Compound & Space group & Case & Functional & Remark & Result & experimental value \\
\hline
K1 Mg1 P1 & P4/nmm, No. 129 & Va$_\text{Mg}^{0}$ defect, 24-atom host supercell & r²SCAN & doubtful: the moment doesn't fit the electron count, so bands are partly filled on this k-mesh & M$_{tot}$ per cell 1.111 μB; maximum atom-resolved spin moment 0.182 μB & - \\
Al2 H8 Mg1 & P$\bar{3}$m1, No. 164 & free-standing 2D crystal, 2L & HSEsol & - & calculated electronic band gap 5.7 eV & - \\
wurtzite CdS(10$\bar{1}$0) surface & - & film thickness 7.2 Å & GGA-PBEsol & - & ionization potential (IP) 5.9 eV & CdS (P63mc): ionisation energy 7.21 eV \\
Al1 In1 O3 & P6$_{3}$/mmc, No. 194 & In$_\text{i}^{0}$ defect, 30-atom host supercell & DFT-LDA & doubtful: the moment doesn't fit the electron count, so bands are partly filled on this k-mesh & M$_{tot}$ per cell 0.875 μB; maximum atom-resolved spin moment 0.179 μB & - \\